Simulation summary

r2SCAN+rVV10 predicts that HfCl4 adsorbed on a full inhibitor layer of trimethoxy(propyl)silane (bound by Si(nPr)(OMe)3 + H* → SiC5H13O2* + CH4O; 1.8 per nm²), less one molecule per cell, on TiN(111), with a full layer of O in the places of the next N, and H on one O in three (1.62 nm² cell) (remark: not checked against measurements) has a molecular adsorption energy (negative if bound) of -1.57 eV.

PBEsol on rescaled r2SCAN geometries gives the W-P pair (W on Cu's site and P on Cu's site) in Cu [Fm-3m] (108-site supercell) (remark: the same calculation in r2SCAN missed its lab check on indium's pairs in Cu and Ag) a binding energy (of the most stable configuration found, positive if they attract) of 0.369 eV.

HSE06 ΔSCF on r2SCAN geometries gives the Rh interstitial (Rh_i) in sapphire (Al2O3) (charge -1, atom: Rh with 5 O at 2.00 to 2.56 Å and 4 Al at 2.17 to 2.59 Å, part of the defect) (remark: such values missed their lab check, which had only other elements) a core-level Rh 3d binding-energy shift (relative to Rh on Al's site at charge 0) of -5.78 eV.

r2SCAN+rVV10 predicts that RuCp2 adsorbed on bare NiAl(110) (coverage 1.08 per nm², intact) has a net Bader charge on the adsorbate of -0.04 e and a work function change on adsorption of -0.56 eV.

scalar-relativistic r2SCAN gives an isolated pair of neutral F and Re atoms (lowest electronic state found, relative to the separate atoms) (remark: not checked against measurements; lacks spin-orbit coupling, which matters here) an interaction energy (1.4 Å apart) of 2.710 eV, an interaction energy (1.5 Å apart) of -1.027 eV and an interaction energy (1.6 Å apart) of -3.090 eV.

binary-encounter-Bethe (BEB) theory on Hartree-Fock orbitals with an ωB97M-V threshold gives gaseous Ni(iPr-amd) (name: (N,N'-diisopropylacetamidinato)nickel) (remark: not checked against measurements; Hartree-Fock's electronic state may differ from DFT's) an electron-impact ionization rate coefficient (Maxwellian electrons, kT = 2 eV) of 9.3e-16 m³/s, an electron-impact ionization rate coefficient (Maxwellian electrons, kT = 3 eV) of 5.7e-15 m³/s, an electron-impact ionization rate coefficient (Maxwellian electrons, kT = 5 eV) of 3.4e-14 m³/s and an electron-impact ionization rate coefficient (Maxwellian electrons, kT = 10 eV) of 1.8e-13 m³/s.

ωB97X-D3(BJ) gives gaseous Ru(CO)2(PH3)⁻ (doublet, anion of: dicarbonyl(phosphine)ruthenium) a Ru-C distance (center to ligand) of 1.863 Å, a Ru-P distance of 2.194 Å, a C-Ru-C angle of 128 degrees and a C-Ru-P angle of 94 degrees.

ωB97M-V//ωB97X-D3(BJ) predicts that gaseous CoCp(NH3)⁻ (in loosely held pieces, anion of: ammine(cyclopentadienyl)cobalt) (remark: a structure keeps a stray imaginary mode; the ion is at best metastable) has a ground-state spin multiplicity of 4.